Computed values

At the ωB97X-D3(BJ) level, gaseous AsHI (name: hydridoiodoarsenic) shows a d(As–H) of 1.521 Å, a d(As–I) of 2.491 Å and a H-As-I bond angle of 93 deg.

According to ωB97X-D3(BJ), gaseous AsH2 (name: arsenic dihydride) has a center–ligand internuclear distance R(As–H) of 1.521 Å and a H–As–H valence angle of 91 deg.